{"compound": "C₈H₅KO₄", "space_group": "No. 29", "method": "r2SCAN+rVV10", "distance between the nearest hydrogen and oxygen atoms [angstrom]": 1.04, "distance between the nearest hydrogen and carbon atoms [angstrom]": 1.08, "distance between the nearest carbon and oxygen atoms [angstrom]": 1.23, "nearest-neighbour C–C distance [angstrom]": 1.39, "distance between the nearest potassium and oxygen atoms [angstrom]": 2.61}
{"compound": "Ba2 Cu2 Mg3", "space_group": "No. 12", "method": "r²SCAN", "distance between the nearest magnesium and copper atoms [angstrom]": 2.79, "distance between the nearest barium and copper atoms [angstrom]": 3.27}
{"compound": "Zr2Co2Al", "space_group": "Immm", "method": "r²SCAN", "nearest-neighbour Co–Co distance [angstrom]": 2.44, "distance between the nearest cobalt and aluminum atoms [angstrom]": 2.46, "distance between the nearest zirconium and cobalt atoms [angstrom]": 2.64}
{"compound": "Al3 As2 Cu1 Se2", "space_group": "No. 115", "method": "r²SCAN", "distance between the nearest copper and selenium atoms [angstrom]": 2.42, "distance between the nearest aluminum and selenium atoms [angstrom]": 2.43, "distance between the nearest aluminum and arsenic atoms [angstrom]": 2.44}